Simulation summary

When K2HgSiSe4 (I-42m) (+1.2% uniaxial strain along [001]) is calculated with r²SCAN (remark: without LO-TO splitting), the highest zone-center phonon frequency is 396 cm⁻¹. When ordered AlAs0.25Sb0.75 (Amm2, orthorhombic) is calculated with WC, the computed smallest direct gap is 0.426 eV. When alpha-germanium(II) telluride (R3m, rhombohedral) (-0.5% uniaxial deformation along [1-100]) is calculated with LDA, the computed smallest direct gap is 0.510 eV. We ran r²SCAN on ordered PdIn0.5Al0.5 (Fm-3m, cubic) and found that its density of states within about 0.2 eV of the Fermi level is 0.296 states/eV per atom, its Drude plasma energy (mean over directions) is 8.237 eV, its resistivity times mean free path, ρλ (mean over directions) is 8.572 10⁻¹⁶ Ω m² and its energy relative to the P4/mmm structure is 65.90 meV/atom. We ran r²SCAN on MoAs2 (C2/m) (+0.8% biaxial strain in the (001) plane) (remark: without LO-TO splitting) and found that its highest zone-center phonon frequency is 295 cm⁻¹. When MgHfIrTl (F-43m, cubic) is calculated with HSE06, the bulk modulus is 146 GPa. When Y4AuZn (P4/mmm, tetragonal) is calculated with OFR2, the volume is 26 Å³ per atom. We ran LDA on Cs2Pb2Br3Cl3 (Cm, monoclinic) (remark: doubtful: it relaxed to a cell whose proportions differ from the given one's by over 8%) and found that its bulk modulus is 25 GPa. When SbScO3 (R3m, rhombohedral) is calculated with SOGGA11, the mean electron effective mass is 1.04 electron masses. When LaAu2GeSi (I4mm, tetragonal) is calculated with PBEsol (remark: without LO-TO splitting), the highest zone-center phonon frequency is 353 cm⁻¹. We ran PBEsol on disilver selenide (Ag2Se) (Cmcm, orthorhombic) and found that its lowest optical phonon at the zone centre (negative if imaginary) is 22.32 cm⁻¹. When ZrNbAs (I4/mmm, tetragonal) (+1.6% isotropic strain within the (001) plane) is calculated with PET-OMAD-S (machine-learned potential) (remark: without LO-TO splitting), the highest zone-center phonon frequency is 240 cm⁻¹.